First-principles data

Task: estimate the derived from HSE06, and from the study of self-trapping (r²SCAN+rVV10, with the carrier's self-interaction removed), with any spin-orbit correction result for Ca4As2S in Fd-3m.
Answer: calculated band gap (including any spin-orbit correction) minus the self-trapped hole level depth 0.97 eV

Q: What does derived from HSE06, and from the study of self-trapping (r²SCAN, with the carrier's self-interaction removed), with any spin-orbit correction give for Li2ZnGeO4 in Pc?
A: The calculated band gap (including any spin-orbit correction) minus the self-trapped hole level depth is 3.85 eV.

Q: What does derived from HSE06, and from the study of self-trapping (r²SCAN, with the carrier's self-interaction removed), with any spin-orbit correction give for SrIn2O4 in Pnma?
A: The calculated band gap (including any spin-orbit correction) minus the self-trapped hole level depth is 2.10 eV.

Task: estimate the derived from HSE06, and from the study of self-trapping (r²SCAN+rVV10, with the carrier's self-interaction removed), with any spin-orbit correction result for K2ThF6 in P-62m.
Answer: calculated band gap (including any spin-orbit correction) minus the self-trapped hole level depth 4.37 eV

Q: What does derived from HSE06, and from the study of self-trapping (r²SCAN, with the carrier's self-interaction removed), with any spin-orbit correction give for Ho3SbO7 in Cmcm (remark: 4f levels left out)?
A: The calculated band gap (including any spin-orbit correction) minus the self-trapped hole level depth is 2.89 eV.

Q: What does derived from HSE06, and from the study of self-trapping (r²SCAN+rVV10, with the carrier's self-interaction removed), with any spin-orbit correction give for orthorhombic MgGeN2?
A: The calculated band gap (including any spin-orbit correction) minus the self-trapped hole level depth is 3.62 eV.

Task: estimate the derived from HSE06, and from the study of self-trapping (r²SCAN, with the carrier's self-interaction removed), with any spin-orbit correction result for MgCN2 in R-3m.
Answer: calculated band gap (including any spin-orbit correction) minus the self-trapped hole level depth 3.74 eV

Task: estimate the derived from HSE06, and from the study of self-trapping (r²SCAN+rVV10, with the carrier's self-interaction removed), with any spin-orbit correction result for Hf(CN2)2 in Pbcn.
Answer: calculated band gap (including any spin-orbit correction) minus the self-trapped hole level depth 3.18 eV

Q: What does derived from HSE06+D3, and from the study of self-trapping (r²SCAN, with the carrier's self-interaction removed), with any spin-orbit correction give for orthorhombic CaTiO3 in Pnma?
A: The calculated band gap (including any spin-orbit correction) minus the self-trapped hole level depth is 2.67 eV.

Task: estimate the derived from HSE06, and from the study of self-trapping (r²SCAN+rVV10, with the carrier's self-interaction removed), with any spin-orbit correction result for RbHoP2O7 in P21/c (remark: without the coupling; 4f levels left out).
Answer: calculated band gap (including any spin-orbit correction) minus the self-trapped hole level depth 4.50 eV

Q: What does derived from HSE06, and from the study of self-trapping (r²SCAN+rVV10, with the carrier's self-interaction removed), with any spin-orbit correction give for BC18O2F15 in P-1?
A: The calculated band gap (including any spin-orbit correction) minus the self-trapped hole level depth is 4.24 eV.

Task: estimate the derived from HSE06, and from the study of self-trapping (r²SCAN, with the carrier's self-interaction removed), with any spin-orbit correction result for CsYCdSe3 in Cmcm.
Answer: calculated band gap (including any spin-orbit correction) minus the self-trapped hole level depth 1.80 eV

Q: What does derived from HSE06, and from the study of self-trapping (r²SCAN, with the carrier's self-interaction removed), with any spin-orbit correction give for Sr3Ga2O6 in I4/mmm?
A: The calculated band gap (including any spin-orbit correction) minus the self-trapped hole level depth is 2.03 eV.

Task: estimate the derived from HSE06, and from the study of self-trapping (r²SCAN, with the carrier's self-interaction removed), with any spin-orbit correction result for Ti2SnO6 in P42/mnm.
Answer: calculated band gap (including any spin-orbit correction) minus the self-trapped hole level depth 2.08 eV

Task: estimate the derived from HSE06, and from the study of self-trapping (r²SCAN+rVV10, with the carrier's self-interaction removed), with any spin-orbit correction result for scheelite-type ZrGeO4.
Answer: calculated band gap (including any spin-orbit correction) minus the self-trapped hole level depth 4.35 eV

Q: What does derived from HSE06, and from the study of self-trapping (r²SCAN, with the carrier's self-interaction removed), with any spin-orbit correction give for tetragonal ZrO2?
A: The calculated band gap (including any spin-orbit correction) minus the self-trapped hole level depth is 3.86 eV.

Task: estimate the derived from HSE06, and from the study of self-trapping (r²SCAN, with the carrier's self-interaction removed), with any spin-orbit correction result for Li3Zn2SbO6 in C2/m.
Answer: calculated band gap (including any spin-orbit correction) minus the self-trapped hole level depth 2.87 eV

Task: estimate the derived from HSE06, and from the study of self-trapping (r²SCAN, with the carrier's self-interaction removed), with any spin-orbit correction result for Ca3C3Cl2 in Cmcm.
Answer: calculated band gap (including any spin-orbit correction) minus the self-trapped hole level depth 1.21 eV

Q: What does derived from HSE06, and from the study of self-trapping (r²SCAN+rVV10, with the carrier's self-interaction removed), with any spin-orbit correction give for zinc-blende MgSe in F-43m?
A: The calculated band gap (including any spin-orbit correction) minus the self-trapped hole level depth is 2.85 eV.

Q: What does derived from HSE06, and from the study of self-trapping (r²SCAN, with the carrier's self-interaction removed), with any spin-orbit correction give for Bi2GeO5 in Cmc21?
A: The calculated band gap (including any spin-orbit correction) minus the self-trapped hole level depth is 2.42 eV.

Q: What does derived from HSE06, and from the study of self-trapping (r²SCAN, with the carrier's self-interaction removed), with any spin-orbit correction give for InO(OH) in Pmn21?
A: The calculated band gap (including any spin-orbit correction) minus the self-trapped hole level depth is 1.87 eV.

Task: estimate the derived from HSE06, and from the study of self-trapping (r²SCAN, with the carrier's self-interaction removed), with any spin-orbit correction result for BaSb2O6 in P-31m.
Answer: calculated band gap (including any spin-orbit correction) minus the self-trapped hole level depth 2.28 eV

Task: estimate the derived from HSE06, and from the study of self-trapping (r²SCAN+rVV10, with the carrier's self-interaction removed), with any spin-orbit correction result for Al2SnO5 in C2/c.
Answer: calculated band gap (including any spin-orbit correction) minus the self-trapped hole level depth 2.98 eV

Q: What does derived from HSE06, and from the study of self-trapping (r²SCAN+rVV10, with the carrier's self-interaction removed), with any spin-orbit correction give for ZnH6C5O4 in P2/c?
A: The calculated band gap (including any spin-orbit correction) minus the self-trapped hole level depth is 4.84 eV.